| Crystal | Symmetry | Functional | Surface energy [J m-2] |
|---|---|---|---|
| Ta<sub>8</sub>Nb<sub>4</sub>N<sub>11</sub> (01-15) surface | No. 166 | r²SCAN | 3.08 |